Calculated properties

* planar-constrained hexagonal h-GaN with 16.7% of the cations replaced by Mg and 16.7% by Zr, clamped to the wurtzite phase's (0001) plane at -2% biaxial strain, one quasi-random Ga32Mg8Zr8N48 cell: PBEsol (remark: not checked against measurements) relative energy with respect to the wurtzite film 423.9 meV per formula unit
* planar-constrained hexagonal h-GaN with 16.7% of the cations replaced by Zn and 16.7% by Zr, clamped to the wurtzite phase's (0001) plane at +2% biaxial strain, one quasi-random Ga32Zn8Zr8N48 cell: r²SCAN (remark: not checked against measurements) relative energy with respect to the wurtzite film 281.2 meV per formula unit
* planar-constrained hexagonal h-AlN with 8.33% of the cations replaced by Ca and 8.33% by Zr, clamped to the wurtzite phase's (0001) plane at -2% biaxial strain, one quasi-random Al40Ca4Zr4N48 cell: LDA (remark: not checked against measurements) relative energy with respect to the wurtzite film 474.8 meV per formula unit
* planar-constrained hexagonal h-GaN with 16.7% of the cations replaced by Zn and 16.7% by Si, clamped to the wurtzite phase's (0001) plane at +2% biaxial strain, one quasi-random Ga32Zn8Si8N48 cell: PBEsol (remark: not checked against measurements) relative energy with respect to the wurtzite film 448.7 meV per formula unit
* planar-constrained hexagonal h-GaN with 8.33% of the cations replaced by Mg and 8.33% by Ti, clamped to the wurtzite phase's (0001) plane at -2% biaxial strain, one quasi-random Ga40Mg4Ti4N48 cell: LDA (remark: not checked against measurements) relative energy with respect to the wurtzite film 572.7 meV per formula unit